O_i in a-In-Ga-Zn-O (In:Ga:Zn = 2:1:3), at a site where it rests at charge 0 as a peroxide ion, with O bonded to Zn at 1.99 Å, Zn at 2.01 Å, Zn at 2.41 Å, and O bonded to Zn at 2.05 Å, Zn at 2.18 Å, In at 2.27 Å | HSE06 (relaxed in HSE06) (remark: a learned potential made the glass; not checked against measurements, and a related check on crystals missed; one site in one model; includes a lasting rearrangement of the glass) | effective electron–electron correlation energy U: -0.54 eV
amorphous InGaZnO_x (In/Ga/Zn molar ratio 2/1/2), O atom (bonded to 1 In, 1 Ga and 2 Zn at 1.97 to 2.12 Å), no defects, quench #4 | r2SCAN (remark: such values missed their lab check; a learned potential made the glass) | nuclear quadrupole coupling constant C_Q of ¹⁷O: 2.19 MHz | EFG asymmetry parameter η: 0.52
InAs:O (F-43m, N_O = 2.8×10²⁰ cm⁻³, 1.56% of As sites), neutral dopant repeated periodically, cell clamped at the dopant-free r2SCAN+rVV10 lattice, SO coupling ignored | TASK on r²SCAN geometries (remark: not checked against measurements; its carriers are neither clearly free nor bound; the conduction band edge is ill-defined) | shift of the lowest split CBM level upon doping: -0.437 eV | spectral weight (split conduction band edge, lowest level): 61 % | shift of the second-lowest split CBM level upon doping: 0.497 eV | unfolded spectral weight of the second-lowest component of the split conduction band minimum: 36 %
adsorbed SiFI₃ on the Si-terminated (011) facet of PtSi (axes chosen so that b < a < c) | detailed balance with unit sticking on r²SCAN+rVV10//rev-vdW-DF2 (remark: the same calculation in rev-vdW-DF2 missed its lab check on binding energies; a pose with a barely broken bond is lower; some starts fell apart, so it may be short-lived) | log10 k_des (s⁻¹) at 200 °C: 10.6 | log10 k_des (s⁻¹) at 300 °C: 11.7 | log10 k_des (s⁻¹) at 400 °C: 12.4
Si₀.₅Ge₀.₅(100)-(2×1) with one F per dimer atom, etch step (*Ge)2(*SiF)GeF + HF(g) → (*Ge)2GeF2 + *SiHF (HF breaking the Ge-Si dimer bond), in-plane supercell area: 1.22 nm2 | transition-state theory on HSE06-D3(BJ)//r²SCAN+rVV10 (remark: r2SCAN+rVV10 missed its lab check on barriers; one random arrangement of the alloy) | log10(rate/s⁻¹) per free site, from the gas at 1 Torr and 25 °C: -17.7 | log10(rate/s⁻¹) per free site, from the gas at 1 Torr and 250 °C: -8.8 | log10(rate/s⁻¹) per free site, from the gas at 1 Torr and 600 °C: -3.9 | log10 k (k in s⁻¹) at 25 °C, starting from the adsorbed state: -12.5 | log10 k (k in s⁻¹) at 250 °C, starting from the adsorbed state: -1.5 | log10 k (k in s⁻¹) at 600 °C, starting from the adsorbed state: 4.3
gas-phase dissociation GeH2(iPr)⁺ → GeH(iPr)⁺ + H | ωB97M-V//ωB97X-D3(BJ) (remark: not checked against measurements) | fragmentation energy at 0 K: 3.24 eV
free-standing (-201) nanosheet of β-Ga₂O₃ (C2/m) containing 6 layers of cations, indexed to lattice parameters 12.2, 3.0 and 5.8 Å, clean slab with relaxed in-plane lattice vectors, areas of the bulk-truncated slab | one-shot HSE06 on r²SCAN+rVV10 orbitals and geometries (remark: not checked against measurements) | surface energy σ (mean of both faces): 0.9 J/m^2 | energy relative to the bulk β (C2/m) phase: 214.7 meV per cation
CCHC on CN-precovered Ru(0001) (3.9 CN/nm²), periodic surface cell of 1.02 square nanometres | r²SCAN+rVV10//rev-vdW-DF2 (remark: the same calculation in rev-vdW-DF2 missed its lab check on clean surfaces; the layer rearranges into a higher form than its reference, and a lower one may exist) | formation energy relative to CH₄(g) and H₂(g): 4.18 eV | adsorption energy difference from the bare surface (positive if weaker): 0.59 eV
β-Si₃N₄(0001) terminated with 6.0 NH₂ and 6.0 NH groups per nm², reaction N-H* + SiH2I2 → N-SiH2I* + HI (first ligand exchange), 1.50 nm² simulation cell | transition-state theory on HSE06-D3(BJ)//r²SCAN+rVV10 (remark: r2SCAN+rVV10 missed its lab check on barriers; the products lie above the transition state) | log10(rate/s⁻¹) per free site from the gas at 1 Torr, 300 °C: 4.2 | log10(rate/s⁻¹) per free site from the gas at 1 Torr, 400 °C: 3.5 | log10 k (s⁻¹) for barrier crossing from the adsorbed state, 100 °C: 9.1 | log10 k (s⁻¹) for barrier crossing from the adsorbed state, 200 °C: 9.8 | log10 k (s⁻¹) for barrier crossing from the adsorbed state, 300 °C: 10.2 | log10 k (s⁻¹) for barrier crossing from the adsorbed state, 400 °C: 10.5
gaseous WBr4 | ωB97M-V//ωB97X-D3(BJ) | ground-state multiplicity: 3
single added K atom in borophosphosilicate glass of composition B:P:Si = 3:2:14, EF − E_VBM = Eg/2 | r²SCAN+rVV10 on r²SCAN geometries (remark: not checked against measurements; the glass is a bond-switching model) | energetically favoured charge state: 1 e
bare TiN(100), reaction Ru(EtCp)(dmpd) → Ru(EtCp)* + dmpd* (Ru(EtCp)(dmpd) = (2,4-dimethylpentadienyl)(ethylcyclopentadienyl)ruthenium) at a full inhibitor layer of aniline (bound by aniline → C6H6N* + ½ H2; 4.5 per nm²), less one molecule per cell,, 1.78 nm² cell, gas at 10 Pa | transition-state theory on rev-vdW-DF2//r²SCAN+rVV10 (remark: not checked against measurements; a structure isn't fully relaxed; from a constrained structure, not a true saddle; the inhibitors move aside, over an unknown barrier; with estimated vibrations) | log10 of the reaction probability at 250 °C: -42.0
vacancy-compensated Sc-doped Pca2₁ Hf₀.₅Zr₀.₅O₂, Sc on 6.25% of cation sites and vacancies on 1.56% of O sites, one Hf₁₅Zr₁₅Sc₂O₆₃ quasi-random supercell as a single-domain (111) film, equibiaxial strain of -1%, Voigt axes set with 1 on the long axis and 3 on the polarization vector counted from the fluorite structure | LDA (remark: not checked against measurements) | substrate-clamped piezoelectric constant d33,f in the out-of-plane direction: -1.76 pm/V
C [Fd-3m], Ba on C's site, neutral, 1e20 defects/cm³ | HSE06 (partly with r²SCAN force constants) + T-matrix and Boltzmann transport (remark: the same calculation in r2SCAN missed its lab check; from a small supercell, whose images affect the defect strongly) | lattice contribution to the thermal conductivity at 200 K: 565 W m⁻¹ K⁻¹ | lattice contribution to the thermal conductivity at 400 K: 370 W m⁻¹ K⁻¹ | lattice contribution to the thermal conductivity at 600 K: 343 W m⁻¹ K⁻¹
amorphous In-Ga-Zn oxide (In:Ga:Zn = 1:1:4), Zn atom (neighbours O at 1.97, 1.99, 2.00 and 2.02 Å; nearest metal Zn at 2.80 Å; 4.6 Å from the defect) at an O vacancy (charge +1; the missing O was bonded to 1 Ga and 2 Zn; nearest metals Ga at 1.7 Å, Zn at 1.9 Å, Zn at 2.8 Å, Ga at 3.3 Å and Zn at 3.4 Å) | r2SCAN (remark: a learned potential made the glass; this form is never the stable one in HSE06) | Ns↑ − Ns↓ in the atom's PAW sphere: 0.001 electrons | p-orbital spin population in the atom's PAW sphere: 0.001 electrons | d-orbital spin population in the atom's PAW sphere: 0.001 electrons
palladium silicide(10-11) [No. 189], outer planes as cut: PdSi/Si/Pd/Pd at depths of 0.0/0.5/0.7/1.2 Å | RPBE//rev-vdW-DF2 (remark: not checked against measurements) | surface energy σ (at mid-range chemical potentials): 1.3 J/m^2
amorphous SiO2 with 4.1 OH per nm², reaction O-H* + HfCpCl3 → O-HfCl3* + CpH (HfCpCl3 = trichloro(cyclopentadienyl)hafnium) at a full inhibitor layer of bis(dimethylamino)dimethylsilane (bound by SiMe2(NMe2)2 + H* → SiC4H12N* + C2H7N; 2.1 per nm²), 1.45 nm² cell | ωB97M-V//r²SCAN+rVV10 (remark: not checked against measurements; one patch of a glass that a learned potential made; the slab has a lower form) | final-state energy with products adsorbed, relative to reactants at infinite separation: 0.05 eV
rhodium aluminide [No. 221], O bound to the Rh vacancy, O coordination: 4 Al + 1 Rh, incl. E_f of the Rh vacancy, μ_O from O₂(g), μ_Rh from elemental Rh | RPBE on rescaled r²SCAN geometries (remark: not checked against measurements) | solution energy without ZPE correction: 0.17 eV | zero-point-corrected dissolution energy (zero-point term from r²SCAN): 0.19 eV
Mo((CH3)3CN)2(N(CH3)2)2 adsorbed on Si-terminated Mo5Si3(110) | r²SCAN+rVV10//rev-vdW-DF2 (remark: the same calculation in rev-vdW-DF2 missed its lab check; some starts fell apart, so it may be short-lived) | energy of adsorption (negative = exothermic): -2.60 eV | ΔEf [Mo(s), CH₄(g), NH₃(g), H₂(g) reference]: 9.39 eV
SiHMe3 adsorbed on bare Mo(110), coverage 0.89 per nm², reacted: split into SiC3H9 (on Mo) and H (on Mo), 1 Si-H bond opened | rev-vdW-DF2 (remark: the same calculation in r2SCAN+rVV10 missed its lab check; other products may be lower) | E_ads for reactive adsorption from the gas phase (negative if exothermic): -1.90 eV
wurtzite GaN with Ca on 12.5% of the cation sites and Ti on 12.5% of the cation sites, stress-free, one quasi-random Ga36Ca6Ti6N48 cell, uniform polarization reversal through the layered hexagonal structure | r²SCAN+rVV10 (remark: not checked against measurements) | polarization reversal barrier: 299.9 meV per formula unit | energy offset of the reversed-polarization state from the starting state, without dopant migration: -2.4 meV per formula unit | spontaneous polarisation along c, taken as half the switched charge: 124.2 μC cm⁻²
rutile SnO2 [P42/mnm], In on Sn's site next to interstitial H, in its lowest form at each charge | r2SCAN (remark: not checked against measurements) | relaxation volume of the defect with charge 0: 6.0 Å³ | formation energy sensitivity to equibiaxial tensile strain in the (001) plane for the defect with charge 0, ∂E_form/∂ε: -99 meV/% | dE_f/dε for uniaxial stress ∥ [100] (ε > 0 in tension, q = 0, min. over orientations): -46 meV/% | dE_f/dε for uniaxial stress ∥ [100] (ε > 0 in tension, q = 0, max. over orientations): 6 meV/%
Ir₂BaSi₂ [No. 14], structure optimized with r2SCAN, axes chosen so that a > c > b | PBEsol + Boltzmann transport with a constant relaxation time (remark: the same calculation in r2SCAN missed its lab check on Hall coefficients for a constant mean free path; so anisotropic that a polycrystal's value can lie far from the mean) | directional mean of the ordinary Hall coefficient for ωcτ ≪ 1 at 295 K (RH < 0 for electrons): 1.63 ×10⁻¹⁰ m³/C
O(ads) on bare Re(0001), atomic adsorption, coverage of 0.95 × 10¹⁴ cm⁻² | rev-vdW-DF2 | shortest bond from adsorbate O to surface Re: 2.02 Å